formula & space group & system & experiment & method & result \\
\hline
wurtzite ZnSe & P63mc & - & - & DFT (PBEsol) & lowest optical phonon at the zone centre (negative if imaginary) 53.30 cm⁻¹ \\
cubic CaZrO3 & Pm-3m & - & - & r2SCAN meta-GGA & lowest optical phonon at the zone centre (negative if imaginary) -172.5 cm⁻¹ \\
HfWSe$_{8}$ & No. 89 & - & - & DFT (PBE) & lowest optical phonon at the zone centre (negative if imaginary) 91.60 cm⁻¹ \\
NaCl-type thallium monobromide & - & +2.4% strain along the [001] axis, no transverse cell relaxation & unstrained TlBr (cubic, Pm-3m): electronic permittivity = 5.34 & DFT (PBEsol) & lowest optical phonon at the zone centre (negative if imaginary) 44.17 cm⁻¹; mean electronic relative permittivity 5.207 \\
CsGeI$_{2}$Br & No. 47 & ε$_{biax}$ = +1% in the (001) plane & - & PET-OMAD-S (machine-learned potential) & lowest optical phonon at the zone centre (negative if imaginary) -100.5 cm⁻¹ \\
ordered Na$_{2}$S$_{0.5}$Se$_{0.5}$ & No. 123 & - & - & PET-MAD-S 1.6 (machine-learned potential) & lowest optical phonon at the zone centre (negative if imaginary) 118.7 cm⁻¹ \\
ordered Ba$_{0.5}$Sr$_{0.5}$Hf$_{0.5}$Zr$_{0.5}$O$_{3}$ & No. 47 & - & - & DFT (PBE) & lowest optical phonon at the zone centre (negative if imaginary) -91.56 cm⁻¹; mean electronic relative permittivity 4.616; long-wavelength refractive index (mean over directions) 2.148 \\
Sr$_{2}$HfSnO$_{6}$ & No. 87 & - & - & SevenNet-l3i5 (machine-learned potential) & lowest optical phonon at the zone centre (negative if imaginary) -85.43 cm⁻¹ \\